Calculated properties

1. Al<sub>4</sub>CuRu<sub>3</sub> [Pmmm], Al<sub>Ru</sub><sup>0</sup> (8-fold site), 32-atom cell, from the pure elements: SevenNet-0 (machine-learned potential) formation energy -0.02 eV
2. AgAu<sub>2</sub> [I4/mmm], Pt<sub>Ag</sub>, 1 in 9: HSE06 (remark: doubtful) DOS within ~0.4 eV of E<sub>F</sub> 0.203 states/eV per atom
3. Li<sub>3</sub>PSe<sub>4</sub> [I-42m]: rMGGAC median optical transition energy E<sub>med</sub> 7.493 eV
4. HfCs<sub>2</sub>Br<sub>2</sub>Cl<sub>3</sub>I [Fmm2]: PBEsol E<sub>form</sub> -1.89 eV per atom
5. AcHO<sub>2</sub> [P2<sub>1</sub>], (1 0 0) face, 12.7 Å film: MS2 calculated smallest valence-to-conduction band gap at the same k-point 3.575 eV
6. D022 Al<sub>3</sub>Ta, Ti<sub>Al</sub> (site 1 of 2), 6.67% Ti: PBEsol+SOC DOS within ~0.4 eV of E<sub>F</sub> 0.289 states/eV per atom
7. Rh<sub>4</sub>Ru [I4/m], (0 0 1) face, 7.5 Å film: LDA (remark: doubtful: it includes the strain energy of another functional's geometry) surface energy σ 3.22 J/m²
8. VTi<sub>2</sub>CN<sub>2</sub> [I4/mmm], Va<sub>C</sub><sup>0</sup>, 30-atom cell, from the pure elements: PBEsol formation energy 0.01 eV
9. Sn<sub>3</sub>HgSbAs [P2<sub>1</sub>/m], (0 0 1) face, 8.9 Å film: BEEF-vdW electron work function 4.34 eV
10. BiSF [P63mc], (11-20) surface, 6.0 Å film: HSE06 ionization potential 6.37 eV
11. AlGa<sub>2</sub>Pt<sub>4</sub>Y [R-3m]: r2SCAN lattice parameter a 4.266 Å, cell length c 25.70 Å
12. GeSb<sub>2</sub>Te<sub>4</sub> [R3m], Ti<sub>Sb</sub> (site 1 of 2), 1 in 8: r2SCAN+rVV10 total magnetization of the cell 1 μ_B, highest spin moment of any atom 1.012 μ_B
13. Zn<sub>2</sub>Sn<sub>2</sub>SrBaSb<sub>4</sub> [Cm]: LDA calculated band-gap energy 0.00 eV
14. double perovskite La<sub>2</sub>LiSbO<sub>6</sub>, Va<sub>Li</sub><sup>0</sup>, 40-atom cell: r2SCAN total magnetization of the cell 1 μ_B, highest spin moment of any atom 0.092 μ_B
15. BiFePb<sub>2</sub>O<sub>6</sub> [C2/m]: r2SCAN (remark: not the ground state) cell volume per atom 13.6 A^3/atom
16. AlGa<sub>3</sub>P<sub>3</sub>As [Pmm2], Se<sub>P</sub> (site 3 of 6), 1 in 12: MACE-MPA-0 (machine-learned potential) substitution energy -0.01 eV
17. Ag<sub>2</sub>LaCa<sub>2</sub>Ge<sub>2</sub>, (11-20)-oriented film, about 11 Å thick (on the ordered crystal's own axes), with Au for the outermost Ag: HSEsol calculated band-gap energy 0.00 eV
18. Mn<sub>3</sub>Cd<sub>2</sub>O<sub>8</sub> [C2/m], (1 1 0) face, 15.1 Å film: r2SCAN (remark: not the ground state) highest spin moment of any atom 2.685 μ_B
19. UO<sub>2</sub> [Fm-3m], Va<sub>O</sub><sup>0</sup>, 24-atom cell: PBEsol (remark: doubtful) DOS within ~0.4 eV of E<sub>F</sub> 1.595 states/eV per atom, spin polarisation in the vicinity of the Fermi level 76.95 %
20. Co<sub>2</sub>HfB<sub>2</sub> [I4/mmm], F<sub>B</sub>, 1 in 10: r2SCAN DOS within ~0.4 eV of E<sub>F</sub> 0.529 states/eV per atom
21. Pt<sub>2</sub>TaS<sub>3</sub>Se<sub>3</sub> [Cm], 2D sheet, 1 layer: HSE06+D3(BJ) calculated band-gap energy 0.00 eV
22. Sc2ZrN3 [Immm], (001) surface, 19.1 Å film: HSE06 (remark: doubtful: it includes the strain energy of another functional's geometry) surface energy σ 2.75 J/m²
23. AgPt [P4/nmm], (1 1 0) face, 5.9 Å film: mBEEF electron work function 4.88 eV
24. Ru2B3 [P63/mmc], Ge substituting for Ru, 1 in 16: r2SCAN substitution energy 5.23 eV